First-principles data

formula & space group & system & method & result \\
\hline
rutile titanium dioxide & P4₂/mnm & Ti-site Ir & DFT (r2SCAN) & nearest-neighbour Ir–O distance, charge state 0 1.97 Å; distance of the Ir atom from the lattice site, charge 0 0.01 Å; nearest-neighbour Ir–O distance, charge state -1 2.01 Å; distance of the Ir atom from the lattice site, charge -1 0.00 Å \\
alpha-quartz SiO2 & P3221 & Ir on Si's site & DFT (r2SCAN) & nearest-neighbour Ir–O distance, charge state -1 1.96 Å; distance of the Ir atom from the lattice site, charge -1 0.02 Å; nearest-neighbour Ir–O distance, charge state -2 2.00 Å; distance of the Ir atom from the lattice site, charge -2 0.11 Å; nearest-neighbour Ir–O distance, charge state -4 2.11 Å; distance of the Ir atom from the lattice site, charge -4 1.13 Å \\
wurtzite ZnO & P63mc & Ir on Zn's site & DFT (r2SCAN) & nearest-neighbour Ir–O distance, charge state +3 1.87 Å; distance of the Ir atom from the lattice site, charge +3 0.29 Å; nearest-neighbour Ir–O distance, charge state +2 1.96 Å; distance of the Ir atom from the lattice site, charge +2 0.34 Å; nearest-neighbour Ir–O distance, charge state +1 2.00 Å; distance of the Ir atom from the lattice site, charge +1 0.34 Å \\
ZnInGaO₄ (indium gallium zinc oxide) & R3m & In-site Ir & DFT (r2SCAN) & nearest-neighbour Ir–O distance, charge state 0 2.10 Å; distance of the Ir atom from the lattice site, charge 0 0.01 Å \\